Calculated properties

Formula	System	Functional	Remark	Minimum bond distance r_min(Ga–As) [angstrom]	Ga-As bond length (max) [angstrom]	d(Ga–F_ads) [angstrom]
bare GaAs(110) surface	surface Ga atom (bonded to 3 As, and to F of the adsorbate; 0.3 Å below the adsorbate-free surface's top heavy atom) beside the adsorbed product of the step WF6 → WF5* + F*, coverage 0.74 per nm²	r2SCAN+rVV10	the product may have lower forms	2.42	2.62	1.77